First-principles data

hydroxylated (-111) surface of monoclinic HfO₂, bearing 2.3 terminal and 2.3 bridging OH groups per square nanometre, reaction O-H* + CoCp(CO)2 → O-Co(CO)2* + CpH (first ligand exchange), A = 1.31 nm² per surface cell by HSE06-D3(BJ)//r2SCAN+rVV10 (remark: r2SCAN+rVV10 missed its lab check on barriers; a spin crossing wasn't calculated; the barrier may be largely the molecule's release from another site) -> overall barrier height, largest energy difference between any state and a later, higher one, counting desorption 1.65 eV